Recoil-free γ-ray resonance absorption by tin-119 in In8Ga3Sn4 (P-4m2, No. 115) was studied in DFT (r2SCAN), where its mean IS (vs. CaSnO3 or SnO2) equals 2.74 mm/s.
The 119Sn Mössbauer spectrum of MgRh2Sn4 (R-3m) was studied in DFT (r2SCAN), where its mean IS (vs. CaSnO3 or SnO2) equals 1.84 mm/s.
The 119Sn Mössbauer spectrum of SnNb2O6 (R3m) was studied in DFT (r2SCAN), where its mean IS (vs. CaSnO3 or SnO2) equals 3.57 mm/s.
Within DFT (r2SCAN), the 119Sn Mössbauer spectrum of Ca2GaSn2 (C2/m) is found to have a mean IS (vs. CaSnO3 or SnO2) of 2.05 mm/s.
Within DFT (r2SCAN), the 119Sn Mössbauer spectrum of Ca2PdSn6 (Amm2) is found to have a mean IS (vs. CaSnO3 or SnO2) of 2.16 mm/s.
The 119Sn Mössbauer spectrum of La2PdAu3Sn4 (P-4m2) was studied in DFT (r2SCAN), where its mean IS (vs. CaSnO3 or SnO2) equals 1.88 mm/s.
The 119Sn Mössbauer spectrum of MgPd4Sn5 (C2/m) was studied in DFT (r2SCAN), where its mean IS (vs. CaSnO3 or SnO2) equals 2.08 mm/s.
Recoil-free γ-ray resonance absorption by tin-119 in Ca3Ni6Sn5 (Immm, No. 71) was studied in DFT (r2SCAN), where its mean IS (vs. CaSnO3 or SnO2) equals 1.82 mm/s.
Within DFT (r2SCAN), recoil-free γ-ray resonance absorption by tin-119 in LaPdSn3 (Cmmm, No. 65) is found to have a mean IS (vs. CaSnO3 or SnO2) of 1.93 mm/s.
Recoil-free γ-ray resonance absorption by tin-119 in Y2Pd3AuSn4 (P-4m2, No. 115) was studied in DFT (r2SCAN), where its mean IS (vs. CaSnO3 or SnO2) equals 1.65 mm/s.
Within DFT (r2SCAN), recoil-free γ-ray resonance absorption by tin-119 in Ba2Ga2Sn3 (C2/m, No. 12) is found to have a mean IS (vs. CaSnO3 or SnO2) of 2.24 mm/s.
Recoil-free γ-ray resonance absorption by tin-119 in Ce3Pb4Sn3 (Cmmm, No. 65) was studied in DFT (r2SCAN), where its mean IS (vs. CaSnO3 or SnO2) equals 2.30 mm/s.
Recoil-free γ-ray resonance absorption by tin-119 in Mg5GaSn6 (Cmmm, No. 65) was studied in DFT (r2SCAN), where its mean IS (vs. CaSnO3 or SnO2) equals 2.49 mm/s.
Recoil-free γ-ray resonance absorption by tin-119 in Zr2CoCuSn2 (P3m1, No. 156) was studied in DFT (r2SCAN), where its mean IS (vs. CaSnO3 or SnO2) equals 1.52 mm/s.
Within DFT (r2SCAN), recoil-free γ-ray resonance absorption by tin-119 in Sc7Sn3N2 (I4/mmm, No. 139) is found to have a mean IS (vs. CaSnO3 or SnO2) of 1.71 mm/s.
Recoil-free γ-ray resonance absorption by tin-119 in La2Pt3AlSn4 (P-4m2, No. 115) was studied in DFT (r2SCAN), where its mean IS (vs. CaSnO3 or SnO2) equals 1.62 mm/s.
Within DFT (r2SCAN), recoil-free γ-ray resonance absorption by tin-119 in Y2IrSn4 (Amm2, No. 38) is found to have a mean IS (vs. CaSnO3 or SnO2) of 1.93 mm/s.
Recoil-free γ-ray resonance absorption by tin-119 in Sc3TiSn2C2 (P3m1, No. 156) was studied in DFT (r2SCAN), where its mean IS (vs. CaSnO3 or SnO2) equals 2.18 mm/s.
Recoil-free γ-ray resonance absorption by tin-119 in CuScSn2S5 (Cmc21, No. 36) was studied in DFT (r2SCAN), where its mean IS (vs. CaSnO3 or SnO2) equals 2.53 mm/s.
The 119Sn Mössbauer spectrum of HfCo2Sn2 (Pmmn) was studied in DFT (r2SCAN), where its mean IS (vs. CaSnO3 or SnO2) equals 1.54 mm/s.
Within DFT (r2SCAN), recoil-free γ-ray resonance absorption by tin-119 in In5Sn4Bi (P4/mmm, No. 123) is found to have a mean IS (vs. CaSnO3 or SnO2) of 2.88 mm/s.
Within DFT (r2SCAN), recoil-free γ-ray resonance absorption by tin-119 in La11Ni4Sn6 (C2/m, No. 12) is found to have a mean IS (vs. CaSnO3 or SnO2) of 1.86 mm/s.
Within DFT (r2SCAN), the 119Sn Mössbauer spectrum of Sr2Mg12Sn7 (P-6) is found to have a mean IS (vs. CaSnO3 or SnO2) of 1.83 mm/s.
Recoil-free γ-ray resonance absorption by tin-119 in AgAuSn4 (P2/m, No. 10) was studied in DFT (r2SCAN), where its mean IS (vs. CaSnO3 or SnO2) equals 2.62 mm/s.
Recoil-free γ-ray resonance absorption by tin-119 in quasi-skutterudite Sr3Rh4Sn13 (Pm-3n, No. 223) was studied in DFT (r2SCAN), where its mean IS (vs. CaSnO3 or SnO2) equals 2.24 mm/s.
Within DFT (r2SCAN), recoil-free γ-ray resonance absorption by tin-119 in Ni4Au2Sn7 (C2/m, No. 12) is found to have a mean IS (vs. CaSnO3 or SnO2) of 1.89 mm/s.
Recoil-free γ-ray resonance absorption by tin-119 in ordered SrAg2Sn1.5Ge0.5 (P-4m2, No. 115) was studied in DFT (r2SCAN), where its mean IS (vs. CaSnO3 or SnO2) equals 2.01 mm/s.
Recoil-free γ-ray resonance absorption by tin-119 in Sr3Rh2Sn7 (Cmmm, No. 65) was studied in DFT (r2SCAN), where its mean IS (vs. CaSnO3 or SnO2) equals 2.16 mm/s.
The 119Sn Mössbauer spectrum of LaSn4 (Imma) was studied in DFT (r2SCAN), where its mean IS (vs. CaSnO3 or SnO2) equals 2.47 mm/s.
Within DFT (r2SCAN), recoil-free γ-ray resonance absorption by tin-119 in Ca2Cu2Sn3 (C2/m, No. 12) is found to have a mean IS (vs. CaSnO3 or SnO2) of 2.10 mm/s.
Within DFT (r2SCAN), the 119Sn Mössbauer spectrum of Sr2MgSn2 (C2/m) is found to have a mean IS (vs. CaSnO3 or SnO2) of 1.90 mm/s.
Recoil-free γ-ray resonance absorption by tin-119 in K2Mg5Sn3 (I4/mmm, No. 139) was studied in DFT (r2SCAN), where its mean IS (vs. CaSnO3 or SnO2) equals 1.98 mm/s.